First-principles data

1. Na₄SeO₅ in I4: hybrid DFT (HSE06) formation energy -1.35 eV/atom
2. Zn₂CrS₄ in Ama2: rev-vdW-DF2 formation energy -0.48 eV/atom
3. ordered Sr₀.₂Ca₀.₈Ag in P4/mmm: PET-OMat-S (machine-learned potential) formation energy -0.31 eV/atom
4. SrAg₃ in R3̄m: hybrid DFT (HSE06) formation energy -0.17 eV/atom
5. In₃BN₂Sb₂ in Pm: DFT (LDA) (remark: doubtful: it includes the strain energy of another functional's geometry) formation energy -0.10 eV/atom
6. Rb2PbCl4 in C2/m: PET-OMat-S (machine-learned potential) (remark: doubtful: it relaxed to a cell whose proportions differ from the given one's by over 8%) formation energy -1.78 eV/atom
7. MoNi₉Sb₂ in P4/mmm: MS2 (remark: doubtful: it includes the strain energy of another functional's geometry) formation energy -0.08 eV/atom
8. YHfTaO₆ in P3̄1c: SOGGA11 formation energy -3.04 eV/atom
9. ordered Li₃As₀.₅P₀.₅ in P6̄m2: DFT (LDA) formation energy -0.76 eV/atom
10. HfCoAl₅ in P4/mmm: DFT (PBEsol) formation energy -0.45 eV/atom
11. LaHI₂ in R3m: r2SCAN+D3(BJ) formation energy -1.71 eV/atom
12. VTiSe3Te in Cm: SevenNet-l3i5 (machine-learned potential) (remark: doubtful: it includes the strain energy of another functional's geometry) formation energy -0.80 eV/atom
13. YCuS₂ in R3̄m: MACE-MPA-0+D3(BJ) (machine-learned potential) formation energy -1.33 eV/atom
14. TiRh₂Al₅ in Cm: DFT (PBEsol) formation energy -0.53 eV/atom
15. HgSn2Zn3O6 in P4mm: r2SCAN+rVV10 formation energy -1.05 eV/atom
16. Mo₂C in P3̄1m: LAK (remark: doubtful: it includes the strain energy of another functional's geometry) formation energy -0.10 eV/atom; vs experimental value: Mo2C (phase not stated): formation enthalpy -10.9 kcal/mol, or -0.158 eV/atom (298 K)
17. Na₅CuAs₂ in R3̄m: GAM formation energy -0.14 eV/atom
18. Sr₂SnO₄ in Fddd: MACE-MPA-0 (machine-learned potential) formation energy -2.48 eV/atom
19. AgGaTe2 in Amm2: SevenNet-l3i5 (machine-learned potential) formation energy -0.23 eV/atom; vs experimental value: AgGaTe2 (I-42d): formation enthalpy -140.2 kJ/mol
20. Zn₈S₆TeSe in Pm: DFT (LDA) (remark: doubtful: it includes the strain energy of another functional's geometry) formation energy -0.78 eV/atom
21. MoCo₂Cu in I4/mmm: DFT (r2SCAN) formation energy 0.20 eV/atom
22. GaSbO₄ in P1: AM05 (remark: doubtful: it includes the strain energy of another functional's geometry) formation energy -1.44 eV/atom
23. HfNbSe₂Te₂ in C2/m: PET-MAD-S 1.6 (machine-learned potential) (remark: doubtful: it includes the strain energy of another functional's geometry) formation energy -0.97 eV/atom
24. TiPt in P4/nmm: DFT (r2SCAN) formation energy -0.85 eV/atom